Computed values

When RhTe6Br3 [R-3c, no. 167] is calculated with r2SCAN+rVV10, the Rh–Te nearest-neighbor distance is 2.68 angstrom and the Te–Br nearest-neighbor distance is 2.93 angstrom.

We ran r2SCAN+rVV10 on RbTiTe2 [C2/c, no. 15] and found that its energy above the convex hull is 24 meV per atom, its E_coh per atom is 3.72 eV/atom, its mass density is 4.25 g/cm³ and its heat of formation with spin-orbit effects included is -1.028 eV/atom.

We ran r2SCAN meta-GGA on HfPtAu [P4/nmm, no. 129] and found that its N(EF) with SOC is 0.28 per eV per atom.

When V2MoRh3 [P4/mmm] is calculated with r2SCAN meta-GGA, the absorptive part of the interband relative permittivity at 0.5 eV is 51, the absorptive part of the interband relative permittivity at 0.75 eV is 33, the absorptive part of the interband relative permittivity at 1 eV is 30, the absorptive part of the interband relative permittivity at 1.25 eV is 37, the absorptive part of the interband relative permittivity at 1.5 eV is 40 and the absorptive part of the interband relative permittivity at 2 eV is 45.

We ran r2SCAN meta-GGA on Ca6Ag5In [Cmmm, no. 65] and found that its mean Ca Bader volume is 15.2 Å^3, its mean Ag Bader volume is 35.4 Å^3 and its mean In Bader volume is 39.2 Å^3.

When Ti3Nb2B6 [Cmmm, no. 65] is calculated with r2SCAN meta-GGA, the bare Drude plasma energy is 4.12 eV, the smallest principal Drude plasma energy ħω_p is 3.03 eV, the energy of the lowest plasmon mode is 21.89 eV, the percentage of solar radiation absorbed by an opaque slab is 46 %, the fraction of daylight transmitted by a 10-nm-thick film is 24 % and the hyperbolic bandwidth is 0.00 eV.

We ran r2SCAN meta-GGA on Ba6Ir2Au [P-31m, no. 162] and found that its N(EF) is 0.56 per eV per atom.

We ran r2SCAN meta-GGA on Y3Mg3Au2Al [P-62m] (remark: metallic, and in good metals electrons carry most of the heat) and found that its K/G is 2.85, its vl is 4.13 km s⁻¹, its shear wave velocity is 2.02 km s⁻¹, its Debye sound velocity vD is 2.27 km s⁻¹, its Debye temperature is 237 K and its minimum lattice thermal conductivity is 0.56 W/m-K.

We ran r2SCAN+rVV10 on Cs2AsS5 [P-1, no. 2] and found that its V/N is 31.5 Å³/atom.

When NaAcFeH6 [P3m1, no. 156] is calculated with r2SCAN meta-GGA, the hole effective mass along [001] is 3.0 m0.

We ran r2SCAN meta-GGA on Ti3Ta [Imm2, no. 44] and found that its Ti 3d electron count per atom (filled states) is 2.9, its centroid of the occupied Ti 3d PDOS (EF = 0) is -1.33 eV, its Ta 5d electron count per atom (filled states) is 4.2 and its centroid of the occupied Ta 5d PDOS (EF = 0) is -1.78 eV.

We ran r2SCAN meta-GGA on Ba6Y2Ti4O17 [P63/mmc, no. 194] and found that its DOS effective mass md* of the conduction band is 3.1 m0, its Nc at 300 K is 1.4e+20 cm⁻³, its energy difference between the first and second conduction bands is 0.00 eV, its mh is 2.7 m0, its m*_DOS,h is 2.8 m0 and its NV (300 K) is 1.2e+20 cm⁻³.